monoclinic SnK2Cl6
functional: r2SCAN
electron band mass: 0.78 m0

W4S5Se3 [P3m1], -1.5% biaxial strain in the (0001) plane, other dimensions held
functional: LDA
electron band mass: 0.44 m0

PbZrSr2O6 [Pmm2, #25]
functional: PBE
electron band mass: 0.30 m0

Nb2MgBa3O9 [P-3m1, #164], -3.6% [0001] uniaxial strain
functional: r2SCAN
electron band mass: 0.76 m0

WZrO5 [Pm, #6], (001)-plane biaxial strain: +2%
functional: PBEsol
remark: doubtful
electron band mass: 0.67 m0

GaYN2 [R-3m, #166]
functional: PBEsol
electron band mass: 0.40 m0

1T-HfS2 [P-3m1, #164], (0001)-plane biaxial strain: -3%
functional: r2SCAN
electron band mass: 0.46 m0

MoSTe [R3m], at 2 GPa
functional: PBE+D2
electron band mass: 0.59 m0